Simulation summary

With LAK on r²SCAN geometries, we obtain for a Zn atom (bonded to 4 O; 2.97 Å from the defect) at interstitial H (charge +1; as a hydroxyl; nearest metals Zn at 2.3 Å, Ga at 2.5 Å, In at 2.6 Å, Zn at 2.8 Å and In at 2.9 Å) in amorphous InGaZnO₄ with a low mass density of 5.53 g cm⁻³ (remark: such values missed their lab check; a learned potential made the glass) a QCC C_Q for Zn-67 of 4.7 MHz.

With r²SCAN+rVV10, we obtain for H₂O on Cl-functionalized α-cristobalite SiO₂(101) (4.9 Cl per nm²) (molecular adsorption, coverage 0.61 nm⁻²) (remark: not checked against measurements) a binding energy to the surface (negative if bound) of -0.29 eV.

With r²SCAN ΔSCF on r²SCAN+rVV10 geometries, we obtain for an N atom (bonded to 2 C and Al, and to Si of the surface; one of 2 alike) of intact adsorbed Al(NMe2)3 on bare Si(100) in the p(2×2) buckled-dimer reconstruction (areal coverage of 0.85 per square nanometer) (remark: its lab check passed, but had no case like this) a N 1s core-level binding energy (CLBE, from the surface's pre-adsorption vacuum level, aligned to one measured peak) of 404.67 eV.

With rev-vdW-DF2, we obtain for the reaction CO* → C* + O* on Mo(111) (remark: not checked against measurements) a reaction energy at infinite separation of the adsorbed species of -0.90 eV.

Calculations on a surface Hf atom (bonded to 5 F and 3 O; 2.0 Å below the adsorbate-free surface's top heavy atom) beside intact adsorbed acetylacetone (enol) on F-terminated m-HfO₂(-111) (18.3 F nm⁻²) (areal coverage of 0.76 per square nanometer) with r²SCAN ΔSCF on r²SCAN+rVV10 geometries (remark: its lab check passed, but had no case like this; the surface is metastable, as it has a lower form; its calibration, in a metal, may not carry over; a bond of the surface opens; less sure for a transition metal in a compound) yield a Hf 4f7/2 core-level binding energy (CLBE, from the surface's pre-adsorption vacuum level, aligned to one measured peak) of 24.70 eV.

Calculations on an F atom (in C4HF6; bonded to C; F-C 1.31 Å; one of 2 alike) of reacted hexafluorobutadiene (turned into C4HF6 (with H from the slab, on Ru)) on Ru(0001) surface with a monolayer of hydrogen adsorbed at fcc hollow sites (areal coverage of 0.99 per square nanometer) with r²SCAN ΔSCF on r²SCAN+rVV10 geometries (remark: its lab check passed, but had no case like this; other products may be lower) yield a F 1s BE (vs. EF, one-point calibration to experiment) of 687.60 eV.